Computed values

[GGA-PBEsol] HgGe2O5 (P-1): calculated E_g (direct) = 1.323 eV
[HSE06+D3] La2PbI2 (R-3m), +0.5% biaxial strain in the (001) plane: calculated E_g (direct) = 0.896 eV, median photon energy of the optical transitions = 2.899 eV, energy relative to the unstrained structure = 0.373 meV atom⁻¹, average in-plane normal stress (+ tensile, − compressive) = 0.284 GPa
[GGA-PBEsol] orthorhombic NO3Sr2Ta (Immm), (001)-plane biaxial strain: +1.5%: calculated E_g (direct) = 0.626 eV
[r²SCAN] tetragonal CCaRu (P4/nmm), pressure: 4.5 GPa: length of lattice vector a = 3.698 angstrom, lattice parameter c = 7.722 angstrom, mass density = 4.816 g/cm³, mean nearest-neighbor separation = 2.372 angstrom, d_min(Ca–first shell) = 2.987 angstrom, longest Ca bond length in the first coordination shell = 3.277 angstrom